- Rb5CrCl8 in Cmmm: HSE06 hybrid DFT calculated VBM–CBM gap 4.26 eV
- MnHfO<sub>4</sub> in P2/c, #13: r2SCAN+U E<sub>hull</sub> 50 meV atom⁻¹, density 8.03 g/cm^3, formation energy per atom including spin-orbit coupling -2.815 eV/atom
- ScMg<sub>2</sub>Ga<sub>3</sub> in P4/mmm, #123: r2SCAN meta-GGA abs(C<sub>Q</sub>) for Mg 0.782 MHz, highest Mg NQR frequency 0.235 MHz
- scheelite-type KIO<sub>4</sub>: HSE06 hybrid DFT calculated VBM–CBM gap 4.44 eV
- B<sub>8</sub>O in Cm, #8: r2SCAN + SOC spin-splitting energy ΔE (VB) 0.00 meV, conduction band spin-splitting energy 0.00 meV
- CuVO<sub>3</sub> in Cm, #8: r2SCAN shifted to the HSE06 gap calculated absorption edge offset above E<sub>g</sub> 0.20 eV, energy at which direct absorption first reaches 10 per micrometre 2.17 eV, 589 nm absorption coefficient due to k-conserving transitions 0.00 per μm, ideal PCE at 0.5 μm absorber thickness (direct transitions only) 17.4 %
- ordered CsI<sub>0.2</sub>Br<sub>0.8</sub> in I4/mmm, #139: HSE06 hybrid DFT calculated E<sub>g</sub> (direct) 4.97 eV, calculated band gap with SOC 4.62 eV, calculated E<sub>g</sub>^dir (with SOC) 4.62 eV
- Sr<sub>3</sub>Fe<sub>3</sub>NbSi<sub>2</sub>O<sub>14</sub> in P321, #150: r2SCAN+U Curie–Weiss θ -142 K
- Na<sub>2</sub>Ni(AsO<sub>4</sub>)(CO<sub>3</sub>) in P2<sub>1</sub>/m, #11: r2SCAN+U electron effective mass along the b axis 2.5 mₑ, m<sub>e</sub>* at 8° from [101] 9.8 mₑ, conduction-band effective mass at 21° from the a axis 13 mₑ
- calcite-type SrCO<sub>3</sub>: r2SCAN meta-GGA minimum C–O interatomic distance 1.29 Å, minimum Sr–O interatomic distance 2.52 Å
- Ti<sub>3</sub>RhIr<sub>2</sub>Ga<sub>3</sub> in P-62m, #189: r2SCAN meta-GGA minimum Rh–Ga interatomic distance 2.55 Å, minimum Ir–Ga interatomic distance 2.59 Å, minimum Ti–Ir interatomic distance 2.70 Å
- ScTa<sub>2</sub>Ru<sub>5</sub>B<sub>2</sub> in Cmmm, #65: r2SCAN meta-GGA density of states at the Fermi level 0.35 per eV per atom
- AgCu2SbTe4 in I-42m: r2SCAN+rVV10 density of states at the Fermi level 0.12 per eV per atom
- Mg<sub>2</sub>ScTa<sub>3</sub>N<sub>6</sub> in C2/m, #12: r2SCAN meta-GGA minimum Ta–N interatomic distance 2.12 Å, minimum Mg–N interatomic distance 2.19 Å, minimum Sc–N interatomic distance 2.21 Å
- NaLi<sub>2</sub>TlBr<sub>6</sub> in R3, #146: r2SCAN+rVV10 minimum Li–Br interatomic distance 2.65 Å, minimum Tl–Br interatomic distance 2.75 Å, minimum Na–Br interatomic distance 2.84 Å
- Ni<sub>3</sub>Mn<sub>3</sub>S<sub>8</sub> in R-3m, #166: r2SCAN meta-GGA V/N 16.1 Å3/atom
- UCu<sub>2</sub>As<sub>2</sub> in P-3m1, #164: r2SCAN meta-GGA EFG V<sub>zz</sub> (Cu) 0.51 ×10²¹ V/m², Cu quadrupolar asymmetry parameter η<sub>Q</sub> 0.00, abs(C<sub>Q</sub>) for Cu 2.72 MHz, highest Cu NQR frequency 1.36 MHz, EFG V<sub>zz</sub> (As) -1.17 ×10²¹ V/m², As quadrupolar asymmetry parameter η<sub>Q</sub> 0.00
- Ca<sub>2</sub>PdSi<sub>3</sub> in Fmmm, #69: r2SCAN meta-GGA average Bader charge of Ca 1.42 e, average Bader charge of Pd -1.20 e, average Bader charge of Si -0.55 e
- BaCo4B4 in P42/n: r2SCAN meta-GGA (remark: metallic, and in good metals electrons carry most of the heat) B/G 1.90, longitudinal acoustic velocity 6.64 km s⁻¹, sound velocity v<sub>T</sub> (shear mode) 3.69 km s⁻¹, mean sound velocity v<sub>m</sub> 4.11 km s⁻¹, Debye temperature T<sub>D</sub> 550 K, lower limit of lattice thermal conductivity 1.6 W/(m K)
- Ag3SeS in C2/m: r2SCAN meta-GGA interband part of Im ε(ω) at a photon energy of 3 eV 3.6, interband part of Im ε(ω) at a photon energy of 5 eV 7.2
- Ta<sub>5</sub>Nb<sub>6</sub>Pd in Immm, #71: r2SCAN meta-GGA R(450 nm) 53 %, R(550 nm) 62 %, R(633 nm) 64 %, R(650 nm) 64 %
- PbIn<sub>2</sub>Br<sub>6</sub> in R3, #146: r2SCAN+rVV10 splitting of the top two valence bands 0.83 eV
- CsRbHI<sub>3</sub> in Cmcm, #63: r2SCAN+rVV10 EFG V<sub>zz</sub> (Cs) 4.74 ×10²¹ V/m², Cs quadrupolar asymmetry parameter η<sub>Q</sub> 0.65, abs(C<sub>Q</sub>) for Cs 0.393 MHz, highest Cs NQR frequency 0.080 MHz, EFG V<sub>zz</sub> (Rb) -5.28 ×10²¹ V/m², Rb quadrupolar asymmetry parameter η<sub>Q</sub> 0.17
- Sr<sub>8</sub>IrGa<sub>2</sub> in C2/m, #12: r2SCAN meta-GGA E<sub>f</sub> -0.19 eV/atom